{"formula": "AlIn4P3Sb2", "sg": "Imm2", "xc": "r2SCAN", "In5P3Sb2–Al5P3Sb2 mixing energy (Imm2 endmembers as reference) [meV atom⁻¹]": -2.462}